First-principles data

amorphous 80.4SiO2–16.5SrO–3.1Al2O3 (mol%) | r2SCAN meta-GGA (remark: a learned potential made the glass) | static dielectric constant: 5.73
amorphous B53Al31Si16 oxynitride with 16% N | r2SCAN meta-GGA (remark: a learned potential made the glass) | static dielectric constant: 5.67
amorphous Si52H48 at 1.769 g/cm³ | r2SCAN meta-GGA (remark: a learned potential made the glass) | static dielectric constant: 8.28
amorphous Hf63Ti19Al18 oxide | r2SCAN meta-GGA (remark: a learned potential made the glass) | static dielectric constant: 20.5
amorphous 38.9Al2O3–61.1SiO2 (mol%) | r2SCAN meta-GGA (remark: a learned potential made the glass) | static dielectric constant: 6.47
amorphous Hf80Al20 oxynitride with 25% N | r2SCAN meta-GGA (remark: a learned potential made the glass) | static dielectric constant: 19.7
amorphous 75.5Ta2O5–18.2HfO2–6.4Al2O3 (mol%) | r2SCAN meta-GGA (remark: a learned potential made the glass) | static dielectric constant: 18.0
amorphous 42In2O3–26.1Ga2O3–31.9WO3 (mol%) | r2SCAN meta-GGA (remark: a learned potential made the glass) | static dielectric constant: 13.5
amorphous 67.5ZnO-32.5In2O3 (mol%) | r2SCAN meta-GGA (remark: a learned potential made the glass) | static dielectric constant: 14.4
amorphous 73.4SiO2–22.2B2O3–4.4Al2O3 (mol%) | r2SCAN meta-GGA (remark: a learned potential made the glass) | static dielectric constant: 3.96
a-Ge32As17Se51 | r2SCAN meta-GGA (remark: a learned potential made the glass) | static dielectric constant: 13.5
a-Si28Ge5Se46Te21 | r2SCAN meta-GGA (remark: a learned potential made the glass) | static dielectric constant: 8.03